First-principles data

B4La2O9 in P-1, no. 2 | DFT-r2SCAN | root-mean-square displacement of oxygen atoms along a at 298 K 0.071 Å | square root of the b-axis mean-square displacement of O at 298 K 0.074 Å | square root of the c-axis mean-square displacement (MSD) of O at 298 K 0.073 Å
AlHf3N in Cmcm, no. 63 | DFT-r2SCAN | root-mean-square displacement of nitrogen atoms along a at 298 K 0.062 Å | square root of the b-axis mean-square displacement of N at 298 K 0.066 Å | square root of the c-axis mean-square displacement (MSD) of N at 298 K 0.065 Å
parsonsite (O10P2Pb2U) | DFT-r2SCAN | root-mean-square displacement of lead atoms along a at 298 K 0.113 Å | square root of the b-axis mean-square displacement of Pb at 298 K 0.116 Å | square root of the c-axis mean-square displacement (MSD) of Pb at 298 K 0.122 Å | root-mean-square displacement of uranium atoms along a at 298 K 0.073 Å | square root of the b-axis mean-square displacement of U at 298 K 0.095 Å | square root of the c-axis mean-square displacement (MSD) of U at 298 K 0.084 Å
GeSc2Te4 in C2/m, no. 12 | r2SCAN+rVV10 | root-mean-square displacement of tellurium atoms along a at 298 K 0.106 Å | square root of the b-axis mean-square displacement of Te at 298 K 0.099 Å | square root of the c-axis mean-square displacement (MSD) of Te at 298 K 0.101 Å
C14H12Co3N2O12 in P-1, no. 2 | r2SCAN+rVV10 | root-mean-square displacement of nitrogen atoms along a at 298 K 0.104 Å | square root of the b-axis mean-square displacement of N at 298 K 0.121 Å | square root of the c-axis mean-square displacement (MSD) of N at 298 K 0.085 Å | root-mean-square displacement of hydrogen atoms along a at 298 K 0.153 Å | square root of the b-axis mean-square displacement of H at 298 K 0.195 Å | square root of the c-axis mean-square displacement (MSD) of H at 298 K 0.165 Å
Fe6Ge6Nb in P6/mmm, no. 191 | DFT-r2SCAN | square root of the c-axis mean-square displacement (MSD) of Nb at 298 K 0.064 Å | √⟨u_⊥c²⟩ of Nb at 298 K 0.069 Å | square root of the c-axis mean-square displacement (MSD) of Fe at 298 K 0.064 Å | √⟨u_⊥c²⟩ of Fe at 298 K 0.064 Å | square root of the c-axis mean-square displacement (MSD) of Ge at 298 K 0.063 Å | √⟨u_⊥c²⟩ of Ge at 298 K 0.076 Å
Ba2NiS5Zr in Cmc2_1, no. 36 | r2SCAN+rVV10 | root-mean-square displacement of barium atoms along a at 298 K 0.087 Å | square root of the b-axis mean-square displacement of Ba at 298 K 0.113 Å | square root of the c-axis mean-square displacement (MSD) of Ba at 298 K 0.115 Å | root-mean-square displacement of nickel atoms along a at 298 K 0.099 Å | square root of the b-axis mean-square displacement of Ni at 298 K 0.110 Å | square root of the c-axis mean-square displacement (MSD) of Ni at 298 K 0.132 Å
BaIn2O4 in Pnma, no. 62 | DFT-r2SCAN | root-mean-square displacement of barium atoms along a at 298 K 0.073 Å | square root of the b-axis mean-square displacement of Ba at 298 K 0.070 Å | square root of the c-axis mean-square displacement (MSD) of Ba at 298 K 0.083 Å | root-mean-square displacement of indium atoms along a at 298 K 0.069 Å | square root of the b-axis mean-square displacement of In at 298 K 0.063 Å | square root of the c-axis mean-square displacement (MSD) of In at 298 K 0.066 Å